Computed values

Task: estimate the optB88-vdW result for In2SnSTe2 (#156).
Answer: ΔE_f -0.37 eV/atom

Q: What does GGA-PBEsol give for CaB2SnO6 (#167)?
A: The ΔE_f is -2.48 eV/atom.

Task: estimate the rev-vdW-DF2 result for SrCaNBr (#164).
Answer: ΔE_f -1.58 eV/atom

Task: estimate the vdW-DF3-opt2 result for Zn2GeSiAs4 (I-42m).
Answer: ΔE_f -0.11 eV/atom